Q: What does rSCAN give for MgZnCd2Te4 in Cm (remark: doubtful: it includes the strain energy of another functional's geometry)?
A: The energy of mixing from MgCdTe2 and ZnCdTe2 in the Cm structure is 4.950 meV/atom.

Task: estimate the PBEsol result for rhombohedral LaPd2Cd in No. 166.
Answer: phonon-limited resistivity at 300 K 22.2 μΩ cm

Q: What does PBEsol give for tetragonal K4H3F in No. 139 (at p = 6 GPa)?
A: The lowest optical phonon at the zone centre (negative if imaginary) is 73.74 cm⁻¹, the mean electronic relative permittivity is 2.764, the long-wavelength refractive index (mean over directions) is 1.663 and the birefringence (extraordinary less ordinary index) is -0.009.

Task: estimate the DD-RSH-CAM result for tetragonal SiGe7 in No. 115 (at p = 4 GPa).
Answer: calculated band gap 0.77 eV

When unstrained CdS (zincblende, F-43m) is measured, the band gap is 2.4 eV (300 K, direct).
Task: estimate the PBEsol result for zincblende CdS (+0.8% strain applied along the [111] axis).
Answer: calculated band gap 0.99 eV

Task: estimate the PET-OMat-S (machine-learned potential) result for rhombohedral Ag4SrP2 in No. 166 (remark: without LO-TO splitting).
Answer: highest zone-center phonon 223 cm⁻¹

Q: What does LDA give for cubic Sr2Ge in No. 225 (remark: doubtful: the gap is so narrow that the bands may be inverted)?
A: The electron effective mass is 0.54 electron masses.

Task: estimate the evGW0@r2SCAN result for triclinic BaAg2GeSSe3 in No. 1 (+1% strain applied along the [100] axis).
Answer: calculated smallest direct gap 1.669 eV

Task: estimate the PBEsol result for monoclinic Ag4Ge2Te5S in No. 8.
Answer: shear modulus (Hill average) 14.35 GPa, Young's modulus (Hill average) 39.18 GPa, highest zone-centre vibration of the computed cell 277.7 cm⁻¹, energy of mixing from Ag2GeS3 and Ag2GeTe3 in the Cmc21 structure 16.95 meV/atom, Poisson's ratio (Hill average) 0.365 and longitudinal speed of sound in a polycrystal 3.350 km/s

Q: What does r2SCAN+SOC give for trigonal In4N2PAs in No. 156?
A: The volume is 20.8 Å³ per atom.

Q: What does PBEsol give for orthorhombic SrCaNi2Ag2Si4 in No. 21?
A: The volume is 17.2 Å³ per atom.

Q: What does HSE06 give for tetragonal KGaSnS4 in No. 82?
A: The formation energy is -0.83 eV per atom.

Q: What does MN12-SX give for monoclinic C2HgN2Te2 in No. 14?
A: The calculated band gap is 2.55 eV.

Task: estimate the LDA result for orthorhombic Y2ScInN4 in No. 65 (at p = 4 GPa).
Answer: calculated smallest direct gap 0.726 eV

Q: What does r²SCAN give for tetragonal YTiGe in No. 129?
A: The formation energy is -0.80 eV per atom.

Task: estimate the r²SCAN result for rhombohedral LiZnH3 in No. 167.
Answer: density 2.600 g/cm³, mean distance to the nearest neighbour 1.684 Å, lattice constant a 4.835 Å, lattice constant c 14.26 Å and mean distance from Zn to its 6 nearest neighbours 2.239 Å

Q: What does HISS give for tetragonal Zn3MoN4 in No. 121?
A: The lowest optical phonon at the zone centre (negative if imaginary) is 159.0 cm⁻¹.

Q: What does r2SCAN+rVV10 give for rhombohedral Al5N2P2As in No. 160 (-1% strain applied along the [1-100] axis)?
A: The volume is 16.4 Å³ per atom.

Q: What does r²SCAN give for Ni4SnSiO8 in F-43m?
A: The largest spin moment on one atom is 1.670 μB.

Q: What does PBEsol+DMFT give for cubic Sc2RuIr in No. 225?
A: The calculated band gap is 0.00 eV.

Q: What does r2SCAN+D3(BJ)-ATM give for monoclinic Y4In2O9 in No. 8?
A: The electron effective mass is 0.39 electron masses.

Task: estimate the PBEsol+DMFT result for hexagonal CrCo5 in No. 189.
Answer: largest lasting moment of a d shell in the paramagnet 0.368 μB, largest instantaneous moment of a d shell 2.077 μB and mass enhancement of the quasiparticles 1.647

Q: What does PBEsol give for rhombohedral Ga3Al3B2Sb8 in No. 160?
A: The volume is 26.0 Å³ per atom.

Task: estimate the PBEsol result for Nb7Ir in I4/mmm.
Answer: elastic constant C33 337.6 GPa, elastic constant C44 70.56 GPa, Poisson's ratio (Hill average) 0.332, longitudinal speed of sound in a polycrystal 5.533 km/s, transverse speed of sound in a polycrystal 2.775 km/s and elastic Debye temperature 360.8 K